DFT results

HSE06 ΔSCF on r²SCAN+rVV10 geometries run on bare Cu2O(111) surface, surface Cu atom (bonded to O, and to O of the adsorbate; 0.6 Å below the adsorbate-free surface's top heavy atom) beside intact adsorbed MeOH, areal coverage of 0.81 per square nanometer (remark: its lab check passed, but had no case like this; another termination may be more stable; the surface is metastable, as it has a lower form; includes a rearrangement of the slab; less sure for a transition metal in a compound) finished: core-level Cu 2p3/2 binding-energy shift (relative to the substrate's own line) = 0.31 eV